formula; symmetry; case; theory; electronic DOS in a window of about ±0.4 eV centered on the Fermi energy [states/eV per atom]
BaCa2Mg; P4/mmm; Zn substitutional on Mg (Zn_Mg), 1 in every 8 substituted; DFT (r2SCAN); 1.134
AgCu4; P4/nmm; -; BLYP; 0.285
Y5As3; P63/mcm; -; hybrid DFT (HSE06); 0.574
Ti5Se4; I4/m; Mg substitutional on Ti (Mg_Ti) (12-fold site), 1 in every 15 substituted; DFT (r2SCAN); 0.695